Q: What does DFT-HSE06 give for lithium gallium disulfide (Pca2₁, orthorhombic)?
A: The strongest infrared line in HSE06 is 353 cm⁻¹, the strength of the strongest infrared line in HSE06 is 222 km/mol per formula unit, the strength per volume of all the infrared lines in HSE06 is 17.81 km/mol per Å³, the share of the strongest infrared line in the strength of all, in HSE06 is 16 % and the highest vibration at Γ, without the longitudinal shift, in HSE06 is 423 cm⁻¹.